{"formula": "HfMoCN", "sg": "P3m1", "xc": "PET-OMat-S (machine-learned potential)", "elastic stiffness coefficient c44 [GPa]": 138.0, "polycrystalline Poisson's ratio ν (Hill average)": 0.242, "longitudinal wave velocity of the polycrystalline aggregate [km/s]": 6.866, "transverse elastic wave velocity in the polycrystal [km/s]": 4.004, "Debye temperature from elastic wave velocities [K]": 590.7}
{"formula": "trigonal indium aluminum phosphide InAl2P3", "sg": "P3m1", "xc": "PET-OMAD-S (machine-learned potential)", "elastic stiffness coefficient c44 [GPa]": 31.30, "polycrystalline Poisson's ratio ν (Hill average)": 0.294, "empirically estimated Vickers hardness [GPa]": 5.478, "longitudinal wave velocity of the polycrystalline aggregate [km/s]": 6.148, "transverse elastic wave velocity in the polycrystal [km/s]": 3.321, "Debye temperature from elastic wave velocities [K]": 393.7}
{"formula": "tetragonal barium ruthenium niobium oxide Ba2RuNbO6", "sg": "P4/mmm", "xc": "MACE-MPA-0 (machine-learned potential)", "elastic stiffness coefficient c44 [GPa]": 76.66}
{"formula": "tetragonal ordered Cd0.2Zn0.8S", "sg": "I-4m2", "xc": "Stillinger-Weber (force field)", "elastic stiffness coefficient c44 [GPa]": 25.31}
{"formula": "rhombohedral Ge7 Si6 Sn1", "sg": "R3m", "xc": "PET-MAD-S 1.6 (machine-learned potential)", "elastic stiffness coefficient c44 [GPa]": 37.88, "polycrystalline Poisson's ratio ν (Hill average)": 0.257, "empirically estimated Vickers hardness [GPa]": 6.422, "longitudinal wave velocity of the polycrystalline aggregate [km/s]": 5.554, "transverse elastic wave velocity in the polycrystal [km/s]": 3.175, "Debye temperature from elastic wave velocities [K]": 372.8}
{"formula": "trigonal Fe-Co-Ni compound FeCo2Ni", "sg": "P3m1", "xc": "MACE-MPA-0 (machine-learned potential)", "elastic stiffness coefficient c44 [GPa]": 50.78, "polycrystalline Poisson's ratio ν (Hill average)": 0.331, "longitudinal wave velocity of the polycrystalline aggregate [km/s]": 5.553, "transverse elastic wave velocity in the polycrystal [km/s]": 2.791, "Debye temperature from elastic wave velocities [K]": 415.6}
{"formula": "tetragonal Ge2 Pb1 Si1", "sg": "P-4m2", "xc": "DFT-PBE", "elastic stiffness coefficient c44 [GPa]": 36.60}
{"formula": "ScGaO3", "sg": "R32", "xc": "MACE-MPA-0 (machine-learned potential)", "elastic stiffness coefficient c44 [GPa]": 68.35, "polycrystalline Poisson's ratio ν (Hill average)": 0.311, "longitudinal wave velocity of the polycrystalline aggregate [km/s]": 7.536, "transverse elastic wave velocity in the polycrystal [km/s]": 3.943, "Debye temperature from elastic wave velocities [K]": 590.6}
{"formula": "trigonal titanium tin sulfide TiSnS4", "sg": "P3m1", "xc": "PET-OMAD-S+D3(BJ) (machine-learned potential)", "elastic stiffness coefficient c44 [GPa]": 12.28, "polycrystalline Poisson's ratio ν (Hill average)": 0.264}
{"formula": "hexagonal Cd3 Cs2 N2 Se1", "sg": "P6/mmm", "xc": "DFT-PBE", "remark": "doubtful", "elastic stiffness coefficient c44 [GPa]": 2.28, "polycrystalline Poisson's ratio ν (Hill average)": 0.402, "longitudinal wave velocity of the polycrystalline aggregate [km/s]": 2.605, "transverse elastic wave velocity in the polycrystal [km/s]": 1.055, "Debye temperature from elastic wave velocities [K]": 106.2}
{"formula": "face-centered cubic Pt", "xc": "DFT (LDA)", "elastic stiffness coefficient c44 [GPa]": 80.52, "experiment": "C44 = 76.5 GPa (single crystal, 300 K)"}
{"formula": "rhombohedral lithium silver hydride LiAgH3", "sg": "R3c", "xc": "PET-MAD-S 1.6 (machine-learned potential)", "elastic stiffness coefficient c44 [GPa]": 28.70, "polycrystalline Poisson's ratio ν (Hill average)": 0.290, "longitudinal wave velocity of the polycrystalline aggregate [km/s]": 4.346, "transverse elastic wave velocity in the polycrystal [km/s]": 2.362, "Debye temperature from elastic wave velocities [K]": 372.9}